According to DFT-PBE, a (001) surface slab of AuSn4 (~10 Å thick) has a work function of 4.3 eV. At the DFT-PBE level, the (001) surface plane of cubic cobalt diselenide (slab thickness = 8.8 Å) shows a density of states within about 0.2 eV of the Fermi level of 0.482 states/eV per atom, a spin polarisation near the Fermi level of -6.91 % and a largest spin moment on one atom of 0.713 μB. At the DFT-PBE level, a substitutional Y impurity at the Sc site (site 1 of 2) in Sc2CaSnO6 (R3) (1-in-8 replacement) shows a lattice constant a of 5.534 Å, a lattice constant c of 14.72 Å, a mean distance from the doped site to its 6 nearest neighbours of 2.264 Å and a change in volume per atom of 1.556 %. At the DFT-PBEsol level, Sb substituting for S in Cd2STe (P3m1) (under +3% of biaxial strain in the (0001) plane (on the ordered crystal's own axes), 16.7% Sb) shows a lattice constant a of 4.477 Å, a lattice constant c of 7.057 Å, a mean distance from the doped site to its 4 nearest neighbours of 2.782 Å and a change in volume per atom of 1.387 %. At the PET-OMat-S (machine-learned potential) level, a neutral vacant Sn site in half-Heusler titanium nickel tin (F-43m) (24-site supercell, all Δμ = 0 relative to the elemental phases) shows a formation energy of 4.4 eV. At the LAK level, LaLuTa2O8 (P2) (remark: doubtful: it includes the strain energy of another functional's geometry) shows an energy of mixing from LuTaO4 and LaTaO4 in the P2/c structure of 21.79 meV/atom. According to DFT-PBEsol, neutral antisite Ti on the Ga sublattice in TiGa3 (Pm-3m) (cell size N_atoms = 32) has a density of states within about 0.4 eV of the Fermi level of 0.519 states/eV per atom. According to DFT-PBE, LiCoF4 (P21/c) (remark: not the ground state) has a shortest distance between two atoms of 1.839 Å. At the r²SCAN+rVV10 level, Ti2SiGe (Pmmm) shows a density of states within about 0.4 eV of the Fermi level of 0.564 states/eV per atom. At the hybrid DFT (HSE06) level, a sheet of CrPSe4 (C2/m) (1 layer) shows a net magnetic moment of 0.5 μB per atom. According to PBE+D3(BJ), a sheet of TiSSe (P3m1) (2 layers) has a cleavage energy of 0.6 J/m². According to PET-OMat-S (machine-learned potential), a sheet of Ge2SSe (P21/m) (1 layer) (remark: doubtful: it includes the strain energy of another functional's geometry) has a formation energy of -0.2 eV per atom. At the HSE06@PBE level, the (11-20) surface of PbSb2O6 (P-31m) (5.4 Å film) shows a theoretical smallest direct gap of 3.943 eV. According to PET-OMat-S (machine-learned potential), PdPt5Ge3 (Amm2) has a bulk modulus of 173 GPa. According to PET-OMAD-S (machine-learned potential), In2SiS (R3m) has a volume of 27 Å³ per atom. According to EAM (force field), Co4Ni2PtCu5 (Pmm2) has a volume of 11 Å³ per atom. According to HSE06@PBE, rock-salt yttrium nitride (Fm-3m) has a theoretical band gap of 1.3 eV. Measurements on YN (Fm-3m) find a band gap of 1.5 eV. At the DFT-PBE level, the (11-20) surface plane of GaAlAsSb (R3m) (slab thickness = 4.2 Å) shows a mean distance to the nearest neighbour of 2.491 Å, a distance between the film's outermost nuclei of 2.943 Å and a shortest distance between two atoms of 2.433 Å. According to PW91, KCuNb2O6 (R32) has a hole mass (harmonic mean over directions) of 3.759 m_e. At the DFT (LDA) level, neutral interstitial H in YSc5N6 (P-3m1) (cell size N_atoms = 36) shows a density of states within about 0.4 eV of the Fermi level of 0.064 states/eV per atom. At the DFT (r2SCAN) level, Ge4Te3Se (R3m) shows a bulk modulus of 33 GPa. According to PBE0@PBE, the (100) surface plane of HfZrO4 (HZO) (Pmmn) (slab thickness = 7.1 Å) has an electron affinity of 1.2 eV. According to revTPSS, neutral antisite S on the Co sublattice in NiCo2S4 (nickel cobalt sulfide) (I41/amd) (28-site supercell, all Δμ = 0 relative to the elemental phases) (remark: doubtful: it includes the strain energy of another functional's geometry) has a formation energy of 2.8 eV. According to DFT-PBEsol, a neutral vacant Al site (next to 3 Al, 3 Cu, 2 Ni and 3 Pt) in PtNiCuAl2 (P3m1) (cell size N_atoms = 30) has a density of states within about 0.4 eV of the Fermi level of 0.457 states/eV per atom. At the DFT (LDA) level, a sheet of 1T-TiSe2 (P-3m1) (5 layers) shows a density of states within about 0.2 eV of the Fermi level of 0.311 states/eV per atom. At the PET-OMat-S (machine-learned potential) level, HfTiSi2Ge2 (P2) shows a shear modulus (Hill average) of 83.66 GPa, a Young's modulus (Hill average) of 204.0 GPa, a highest zone-centre vibration of the computed cell of 359.3 cm⁻¹, a Poisson's ratio (Hill average) of 0.219, a longitudinal speed of sound in a polycrystal of 5.639 km/s and a transverse speed of sound in a polycrystal of 3.382 km/s. At the PBE+D3 level, BaSrF2Cl2 (Imma) shows a mean electron effective mass of 0.58 electron masses. At the DFT (LDA) level, CrTiN2 (R-3m) shows a density of states within about 0.4 eV of the Fermi level of 0.564 states/eV per atom, a spin polarisation near the Fermi level of 15.04 % and a largest spin moment on one atom of 2.130 μB. According to DFT-PBEsol, a substitutional C impurity at the Ge site (site 5 of 6) in Ge3Si5 (R3m) (1-in-18 replacement) has a theoretical widest gap near the Fermi level of 0.292 eV and a theoretical gap between filled and empty levels of 0.292 eV. According to DFT (LDA), Ru4Co2CuNiAl4 (C2/m) has a density of states within about 0.4 eV of the Fermi level of 0.994 states/eV per atom, a spin polarisation near the Fermi level of -12.18 % and a largest spin moment on one atom of 0.750 μB. At the DFT-PBEsol level, HfTi2Nb3N6 (C2/m) shows a mean distance from N to its 6 nearest neighbours of 2.176 Å. According to rVV10, MgSiTe3 (R3m) has a volume of 28 Å³ per atom.